Q: What does r2SCAN+U give for monoclinic CuSbBO5 (C2/c)?
A: The magnetic moment is 0.0 μB per atom.

Task: estimate the r²SCAN result for orthorhombic Sr5Ca6La (Immm).
Answer: magnetic moment 0.0 μB per atom

Q: What does r²SCAN give for Cr2IrAl2B2 (Cmmm)?
A: The magnetic moment is 0.1 μB per atom.

Task: estimate the r²SCAN result for orthorhombic CrCoNi6 (Amm2).
Answer: magnetic moment 0.3 μB per atom